- tetragonal Cd3MgTe4 (space group I-42m, tetragonal): DFT-r2SCAN powder SHG coefficient 36.4 pm/V, largest nonlinear optical coefficient d with fundamental and second harmonic polarised in the same direction 49.8 pm/V, Miller δ 0.200 pm/V
- clinohedrite (CaZnSiO4·H2O): DFT-r2SCAN powder SHG coefficient 0.57 pm/V, largest nonlinear optical coefficient d with fundamental and second harmonic polarised in the same direction 0.84 pm/V, Miller δ 0.090 pm/V
- monoclinic Bi14Mo5O36 (space group C2, monoclinic): DFT-r2SCAN powder SHG coefficient 1.21 pm/V, largest nonlinear optical coefficient d with fundamental and second harmonic polarised in the same direction 2.14 pm/V, Miller δ 0.015 pm/V
- InCl (space group Cmcm): r2SCAN+rVV10 powder SHG coefficient 0.00 pm/V, largest nonlinear optical coefficient d with fundamental and second harmonic polarised in the same direction 0.00 pm/V